Computed values

gaseous Sb(CF3)2, name: bis(trifluoromethyl)antimony by binary-encounter-Bethe (BEB) theory on Hartree-Fock orbitals with an ωB97M-V threshold (remark: not checked against measurements) => peak total electron-impact ionization cross section 11.6 Å², electron energy at the peak of the ionization cross section 106 eV